SG4 gives Sc2Zn3Al (Cm) an electronic density of states near the Fermi level (within about 0.2 eV) of 0.731 states/eV per atom. HISS gives Ta2WVC4 (Pmm2, orthorhombic) an electronic density of states near the Fermi level (within about 0.2 eV) of 0.446 states/eV per atom. v2-sregTM gives TaVTi4Ga2 (I4/mmm) an electronic density of states near the Fermi level (within about 0.2 eV) of 1.153 states/eV per atom, a spin polarisation near the Fermi level of -14.05 % and a maximum local spin moment of 1.300 μB. HISS predicts that VB (I41/amd, tetragonal) has an electronic density of states near the Fermi level (within about 0.2 eV) of 0.237 states/eV per atom. SG4 predicts that La5C (R-3m) has an electronic density of states near the Fermi level (within about 0.2 eV) of 1.094 states/eV per atom. rMS-RPBEl gives HfZrHgIn (I4/mmm, tetragonal) (at 15 GPa) an electronic density of states near the Fermi level (within about 0.2 eV) of 0.669 states/eV per atom. hybrid DFT (HSE06) predicts that TiCu2 (P6/mmm, hexagonal) has an electronic density of states near the Fermi level (within about 0.2 eV) of 0.444 states/eV per atom and an average vF of 6.360 10⁵ m/s. DFT (LDA) predicts that Hf3Ru2Pd (P4/mmm, tetragonal) has an electronic density of states near the Fermi level (within about 0.2 eV) of 0.598 states/eV per atom. MS1 predicts that PtCuAl2 (Cmme, orthorhombic) has an electronic density of states near the Fermi level (within about 0.2 eV) of 0.205 states/eV per atom. MVS gives Mg2ScIn (P4/mmm, tetragonal) an electronic density of states near the Fermi level (within about 0.2 eV) of 0.482 states/eV per atom and an average vF of 6.291 10⁵ m/s. MS2 predicts that NiCu3Mg2 (P-3m1) (on the lattice of NiCu3Al2) has an electronic density of states near the Fermi level (within about 0.2 eV) of 0.486 states/eV per atom. DFT (r2SCAN) predicts that SnC6Si (P3m1, trigonal) has an electronic density of states near the Fermi level (within about 0.2 eV) of 0.161 states/eV per atom. hybrid DFT (HSE06) predicts that NbSi2C3 (P3m1) has an electronic density of states near the Fermi level (within about 0.2 eV) of 0.359 states/eV per atom. DFT-PBEsol gives Zn4Si (I-42m, tetragonal) (cell parameters taken from Au4Si) an electronic density of states near the Fermi level (within about 0.2 eV) of 0.346 states/eV per atom, a free-carrier plasma energy averaged over all directions of 7.829 eV, a ħω_p,ab of 7.258 eV, an intraband plasma frequency ωp (E ∥ c) of 8.861 eV, a mean ρ0 × λ over crystal directions of 9.224 10⁻¹⁶ Ω m² and an in-plane ρ0 × λ (⊥ c) of 10.77 10⁻¹⁶ Ω m². DFT-PBEsol gives NbMo2Cu (P4/mmm) an electronic density of states near the Fermi level (within about 0.2 eV) of 0.716 states/eV per atom, an average vF of 5.437 10⁵ m/s, a GH of 39.84 GPa, a Hill Young's modulus EH of 112.8 GPa, a stiffness matrix element C11 of 253.7 GPa and a stiffness matrix element C12 of 252.2 GPa. SCAN predicts that Heusler TiCo2Ge ((110)-plane biaxial strain: +2%, cell clamped out of plane) has an electronic density of states near the Fermi level (within about 0.2 eV) of 0.203 states/eV per atom, an average vF of 4.511 10⁵ m/s, a spin polarisation near the Fermi level of 99.91 % and a maximum local spin moment of 1.227 μB.